DFT results

H2O* → OH* + H* on ethylbenzene-precovered Mo(321) (1.2 molecules/nm²), 1.67 nm² cell, PhEt: ethylbenzene by rev-vdW-DF2 (remark: this method missed its lab check on clean surfaces' barriers; any barrier to entering the layer is left out) -> transition-state energy referenced to the vapor-phase reactant -0.40 eV
reaction Rh(MeCp)(chd)* → Rh(cyclo[CH2CHCHCHCHCH])(MeCp)* + H* on Rh(211) precovered with 1.7 (MeCp) per nm², 1.78 nm² cell, chd: 1,3-cyclohexadiene by rev-vdW-DF2 (remark: this method missed its lab check on clean surfaces' barriers; the layer has a lower arrangement that the search missed; the barrier may be too high, as the path starts above the reactants' lowest state; the saddle has no imaginary mode on a rigid slab; DFT didn't follow the whole path) -> transition-state energy referenced to the vapor-phase reactant -1.56 eV
the reaction N2H4* → NH2NH* + H* on Ru(0001) precovered with 5.9 Cl per nm², 1.02 nm² cell by optB88-vdW//rev-vdW-DF2 (remark: the same calculation in rev-vdW-DF2 missed its lab check on clean surfaces' barriers; any barrier to entering the layer is left out) -> transition-state energy referenced to the vapor-phase reactant -0.63 eV
the reaction CH3OH* → CH3O* + H* on Ir(111) precovered with 1.9 (Cp) per nm², 1.61 nm² cell by rev-vdW-DF2 (remark: this method missed its lab check on clean surfaces' barriers; the layer has a lower arrangement that the search missed; any barrier to entering the layer is left out) -> transition-state energy referenced to the vapor-phase reactant 0.06 eV